Computed values

* Tl2LiTiCl6 (space group P-3m1): PBEsol+DMFT largest lasting magnetic moment of any d shell in the paramagnetic regime 0.997 μ_B, largest instantaneous d-shell moment m_inst 1.398 μ_B
* Fe4Al3 (space group I4/mmm): PBEsol+DMFT largest lasting magnetic moment of any d shell in the paramagnetic regime 1.323 μ_B, largest instantaneous d-shell moment m_inst 2.099 μ_B, quasiparticle mass enhancement 2.983
* TiMoCo3Pt3 (space group P-4m2), on the lattice of TiMoCo3Al3: PBEsol+DMFT largest lasting magnetic moment of any d shell in the paramagnetic regime 0.660 μ_B, largest instantaneous d-shell moment m_inst 1.767 μ_B, quasiparticle mass enhancement 1.688
* B27 titanium monosilicide, +6.75% shear, axes [001] and [010]: PBEsol+DMFT largest lasting magnetic moment of any d shell in the paramagnetic regime 0.027 μ_B, largest instantaneous d-shell moment m_inst 1.638 μ_B, quasiparticle mass enhancement 1.136
* intermetallic Al2Co5Ni (space group I4/mmm), lattice parameters set to Fe2Co5Ni values: PBEsol+DMFT largest lasting magnetic moment of any d shell in the paramagnetic regime 0.532 μ_B, largest instantaneous d-shell moment m_inst 1.483 μ_B, quasiparticle mass enhancement 1.860
* Cs2NaCoC6N6 (space group Fm-3m): PBEsol+DMFT largest lasting magnetic moment of any d shell in the paramagnetic regime 0.000 μ_B, largest instantaneous d-shell moment m_inst 1.255 μ_B
* intermetallic TiCo2CuAl2 (space group Amm2): PBEsol+DMFT largest lasting magnetic moment of any d shell in the paramagnetic regime 0.185 μ_B, largest instantaneous d-shell moment m_inst 1.608 μ_B, quasiparticle mass enhancement 1.288
* calcium manganese iron oxide Ca3Mn2FeO9 (space group P3m1), lattice parameters set to Sr3Mn2FeO9 values: PBEsol+DMFT largest lasting magnetic moment of any d shell in the paramagnetic regime 3.543 μ_B, largest instantaneous d-shell moment m_inst 3.725 μ_B
* intermetallic Fe3CoMnNi (space group P4mm), -0.8% (001) biaxial strain: PBEsol+DMFT largest lasting magnetic moment of any d shell in the paramagnetic regime 2.333 μ_B, largest instantaneous d-shell moment m_inst 2.630 μ_B
* intermetallic Co4Pd3Pt2 (space group C2/m), lattice parameters set to Co4Pd3Ni2 values: PBEsol+DMFT largest lasting magnetic moment of any d shell in the paramagnetic regime 1.185 μ_B, largest instantaneous d-shell moment m_inst 1.741 μ_B, quasiparticle mass enhancement 2.452
* zirconium niobium silicide Zr2NbSi2 (space group P4/mbm), [110] axis strained uniaxially by -3.6%: PBEsol+DMFT largest lasting magnetic moment of any d shell in the paramagnetic regime 0.102 μ_B, largest instantaneous d-shell moment m_inst 1.742 μ_B, quasiparticle mass enhancement 1.053
* La3Ni2N3P2 (space group I4/mmm): PBEsol+DMFT largest lasting magnetic moment of any d shell in the paramagnetic regime 0.019 μ_B, largest instantaneous d-shell moment m_inst 0.782 μ_B, quasiparticle mass enhancement 1.027
* Zr2IrRu3 (space group R-3m): PBEsol+DMFT largest lasting magnetic moment of any d shell in the paramagnetic regime 0.180 μ_B, largest instantaneous d-shell moment m_inst 1.564 μ_B, quasiparticle mass enhancement 1.158
* intermetallic La2YMn4Sn4 (space group Immm), at 6 GPa: PBEsol+DMFT (remark: not the ground state) largest lasting magnetic moment of any d shell in the paramagnetic regime 3.548 μ_B, largest instantaneous d-shell moment m_inst 3.683 μ_B
* strontium rhodium sulfide SrRh2S6 (space group P-31m): PBEsol+DMFT largest lasting magnetic moment of any d shell in the paramagnetic regime 0.111 μ_B, largest instantaneous d-shell moment m_inst 1.202 μ_B, quasiparticle mass enhancement 1.096
* manganese germanide Mn3Ge (space group Pm-3m), [001] axis strained uniaxially by -1.5%: PBEsol+DMFT largest lasting magnetic moment of any d shell in the paramagnetic regime 2.008 μ_B, largest instantaneous d-shell moment m_inst 2.652 μ_B